Task: estimate the ωB97M-V/SMD//B3LYP-D4 result for HF₂⁻-induced Ga–O cleavage of the anionic gallium silicate cluster model [Ga(OH)₃-OSi(OH)₃]⁻ in water (3 extra explicit H2O, [etchant] = 1 M, incoming ligand coordinates to the metal first) (remark: this method missed its lab check; continuum solvation is poor at so high a charge; includes the metal's uptake of water; the metal may hold too few waters; forms with a further bridge, which can be much lower, were left out).
Answer: electronic energy of the post-reaction complex with respect to the separated reactants -69.4 kJ mol⁻¹

Task: estimate the ωB97M-V/SMD//B3LYP-D4 result for the Si(NH₂)₂F-NHSiH₃ + H₃PO₄ reaction in water (Si–N bond breaking, silicon nitride cluster model) (2 extra explicit H2O, [etchant] = 1 M, associative pathway) (remark: this method missed its lab check).
Answer: electronic energy of the post-reaction complex with respect to the separated reactants -166.0 kJ mol⁻¹